DFT results

## CaO$_5$SiTi (No. 15)
r2SCAN+rVV10 results
change of the mean refractive index with pressure: 0.71 10⁻³ per GPa
largest stress-optic coefficient: 8.20 per TPa
largest acousto-optic figure of merit for longitudinal sound: 0.35 10⁻¹⁵ s³/kg
largest Brillouin figure n⁷p²/ρv: 71.1 10⁻⁹ m² s/kg

## X2-O$_5$SiY$_2$
r2SCAN+rVV10 results
change of the mean refractive index with pressure: 4.13 10⁻³ per GPa
largest stress-optic coefficient: 4.58 per TPa
largest acousto-optic figure of merit for longitudinal sound: 1.24 10⁻¹⁵ s³/kg
largest Brillouin figure n⁷p²/ρv: 84.5 10⁻⁹ m² s/kg

## Cl$_3$InNa (No. 162)
r2SCAN+rVV10 results
change of the mean refractive index with pressure: 22.50 10⁻³ per GPa
largest acousto-optic figure of merit for longitudinal sound: 17.40 10⁻¹⁵ s³/kg
largest Brillouin figure n⁷p²/ρv: 276.6 10⁻⁹ m² s/kg

## CdCuISe (No. 33)
r2SCAN+rVV10 results
change of the mean refractive index with pressure: 2.84 10⁻³ per GPa
largest stress-optic coefficient: 51.4 per TPa
largest acousto-optic figure of merit for longitudinal sound: 14.16 10⁻¹⁵ s³/kg
largest Brillouin figure n⁷p²/ρv: 418.8 10⁻⁹ m² s/kg

## cubic SeZn
r2SCAN+rVV10 results
change of the mean refractive index with pressure: -2.91 10⁻³ per GPa
largest stress-optic coefficient: 22.01 per TPa
largest acousto-optic figure of merit for longitudinal sound: 6.08 10⁻¹⁵ s³/kg
largest Brillouin figure n⁷p²/ρv: 21.6 10⁻⁹ m² s/kg

## Zn2TaN3 (Cmc21)
r2SCAN+rVV10 results
change of the mean refractive index with pressure: 1.24 10⁻³ per GPa
largest stress-optic coefficient: 9.50 per TPa
largest acousto-optic figure of merit for longitudinal sound: 1.61 10⁻¹⁵ s³/kg
largest Brillouin figure n⁷p²/ρv: 129.6 10⁻⁹ m² s/kg